DFT results

Compound & Space group & Case & Theory & Remark & Result \\
\hline
PuSb & Fm-3m & (001) surface, 6.1 Å film & PBEsol+SOC & - & electronic density of states near the Fermi level (within about 0.2 eV) 3.670 states/eV per atom; largest local spin magnetic moment μ_spin 4.716 Bohr magnetons; maximum absolute site-resolved orbital moment m_orb 2.994 Bohr magnetons \\
SrAuAs & P-6m2 & - & MS-B86bl & - & electronic density of states near the Fermi level (within about 0.2 eV) 0.231 states/eV per atom; ⟨vF⟩ 3.735 10⁵ m/s \\
Ti2RhSi2 & P4/mbm & - & r2SCAN & - & electronic density of states near the Fermi level (within about 0.2 eV) 0.500 states/eV per atom \\
Ni2 Sn1 U2 & #127 & (100) face, t_film = 13.3 Å & PBEsol & - & electronic density of states near the Fermi level (within about 0.2 eV) 1.819 states/eV per atom; spin polarization ratio near the Fermi energy 47.02 %; largest local spin magnetic moment μ_spin 1.172 Bohr magnetons \\
Ca2 Ga6 Zn1 & #12 & (110) face, t_film = 10.1 Å & HISS & - & electronic density of states near the Fermi level (within about 0.2 eV) 0.280 states/eV per atom \\
Hf1 N4 Ti1 Zr2 & #99 & - & r2SCAN+SOC & - & electronic density of states near the Fermi level (within about 0.2 eV) 0.361 states/eV per atom \\
Ag1 W6 & #12 & (110) face, t_film = 8.1 Å & PBEsol & - & electronic density of states near the Fermi level (within about 0.2 eV) 0.853 states/eV per atom \\
LaScPt2Ge2 & P-3m1 & - & v2-sregTM & - & electronic density of states near the Fermi level (within about 0.2 eV) 0.368 states/eV per atom \\
PtBi₂ (platinum dibismuthide) & #58 & (001) face, t_film = 10.4 Å & HISS+SOC & doubtful & electronic density of states near the Fermi level (within about 0.2 eV) 0.442 states/eV per atom \\
CrIr2Pd & R-3m & (11-20) surface, 13.4 Å film & rMS-RPBEl & - & electronic density of states near the Fermi level (within about 0.2 eV) 1.001 states/eV per atom \\
Ir2 Rh1 Sc4 & #166 & (0001) face, t_film = 7.3 Å & HSE06 & - & electronic density of states near the Fermi level (within about 0.2 eV) 0.528 states/eV per atom \\
Fe2 Ni1 Te2 & #72 & - & rVV10 & - & electronic density of states near the Fermi level (within about 0.2 eV) 0.859 states/eV per atom; spin polarization ratio near the Fermi energy -37.50 %; largest local spin magnetic moment μ_spin 2.372 Bohr magnetons \\
Fe2 Ni6 Pd1 & #12 & (001) face, t_film = 14.3 Å & LDA & - & electronic density of states near the Fermi level (within about 0.2 eV) 1.268 states/eV per atom; spin polarization ratio near the Fermi energy -71.26 %; largest local spin magnetic moment μ_spin 2.846 Bohr magnetons \\
Ba2 Bi2 In3 & - & (100)-oriented film, with a thickness of about 12 Å, orientation given in the ordered crystal's own axes & WC & - & electronic density of states near the Fermi level (within about 0.2 eV) 0.569 states/eV per atom \\
Ga2 La1 Pd2 Sc1 & #164 & - & vdW-DF & - & electronic density of states near the Fermi level (within about 0.2 eV) 0.748 states/eV per atom \\
Fe1 N1 Ti3 & #63 & - & HSE06 & - & electronic density of states near the Fermi level (within about 0.2 eV) 0.307 states/eV per atom \\
C4 Nb1 Si2 W1 & #156 & (112̄0) face, t_film = 6.3 Å & vdW-DF2 & - & electronic density of states near the Fermi level (within about 0.2 eV) 0.202 states/eV per atom \\
Ba1 Cu2 Si2 Sr1 & - & (112̄0)-oriented film, approx. thickness 8 Å, La instead of the outermost Ba & r2SCAN & - & electronic density of states near the Fermi level (within about 0.2 eV) 0.728 states/eV per atom \\
Co1 Fe4 Si1 & - & (101)-oriented film, ~11 Å thick, indexed on the ordered crystal's axes, outermost Fe replaced by Ni & AM05 & - & electronic density of states near the Fermi level (within about 0.2 eV) 0.914 states/eV per atom; spin polarization ratio near the Fermi energy -39.21 %; largest local spin magnetic moment μ_spin 2.634 Bohr magnetons \\
Ga1 Sn1 Ti4 & #187 & (112̄0) face, t_film = 9.2 Å & rev-vdW-DF2 & - & electronic density of states near the Fermi level (within about 0.2 eV) 1.202 states/eV per atom \\
Mg3 Rh2 Zn4 & #12 & (001) face, t_film = 7.7 Å & r2SCAN & - & electronic density of states near the Fermi level (within about 0.2 eV) 0.392 states/eV per atom \\
Co1 Ta1 & #63 & (010) face, t_film = 8.3 Å & SOGGA & - & electronic density of states near the Fermi level (within about 0.2 eV) 1.167 states/eV per atom \\
Cu1 Hf1 Sc1 & - & (100)-oriented film, ca. 8 Å thick & MGGAC & - & electronic density of states near the Fermi level (within about 0.2 eV) 1.044 states/eV per atom \\
Ir1 Ru1 Sc2 & - & (110)-oriented film, approx. thickness 9 Å, Ag instead of the outermost Ir & BEEF-vdW & - & electronic density of states near the Fermi level (within about 0.2 eV) 0.603 states/eV per atom \\